When a neutral P-on-Ge antisite in Ca2GeP2 (space group Cmc21) (30-atom cell, from the pure elements) is calculated with DFT-r2SCAN, the energy of formation is 0.62 eV. When the (10-10) face of Mg6La2Ge3 (space group P-62m, hexagonal) (7.1 Å film) is calculated with DFT-HSE06, the E_vac − EF is 3.67 eV. We ran PBEsol+DMFT on Ti substituting for V in VInF3 (space group Pm-3m) (1 in 6) and found that its maximum long-time d-shell magnetic moment in the paramagnetic phase is 2.951 Bohr magnetons and its instantaneous d-shell moment (maximum over sites) is 2.990 Bohr magnetons. We ran r2SCAN+rVV10 on N substituting for S (site 2 of 3) in Sn4Ge4S3Se5 (space group Pm) (1 in 6) and found that its substitution energy is 2.33 eV. When the (110) face of Y3Ru2Au (space group P4/mmm, tetragonal) (7.2 Å film) is calculated with DFT-r2SCAN, the calculated electronic band gap is 0.00 eV. When Sn_Mg in antifluorite Mg2Ge (1 in 32) is calculated with DFT-HSE06, the calculated occupied-unoccupied gap is 0.084 eV. When the (11-20) surface of Na4AgCl5 (space group R-3m) (7.9 Å film) is calculated with HSE12, the electron affinity is 1.94 eV. We ran HISS+SOC on the (110) surface of Zr3Au (space group P4/mmm) (6.8 Å film) (remark: doubtful: it includes the strain energy of another functional's geometry) and found that its surface energy σ is 1.69 J m-2. We ran vdW-DF-cx on Y2Ge5 (space group Pmmn, orthorhombic) and found that its near-Fermi-level density of states (DOS, window half-width ≈ 0.4 eV) is 0.390 states/eV per atom. We ran SevenNet-0 (machine-learned potential) on a neutral C vacancy (site 1 of 2) in Ge3C2 (space group I-4m2) (50-atom cell, Ge-rich) (remark: doubtful: it relaxed to a cell whose proportions differ from the given one's by over 8%) and found that its energy of formation is 1.74 eV. When Ag5Al (space group Pmmn, orthorhombic) is calculated with DFT (LDA) (remark: doubtful), the near-Fermi-level density of states (DOS, window half-width ≈ 0.4 eV) is 0.310 states/eV per atom. When FeIr4Co3 (space group I4/mmm, tetragonal) is calculated with DFT-r2SCAN, the near-Fermi-level density of states (DOS, window half-width ≈ 0.4 eV) is 1.183 states/eV per atom, the spin polarization around the Fermi energy is -8.46 % and the largest on-site spin moment is 3.144 Bohr magnetons.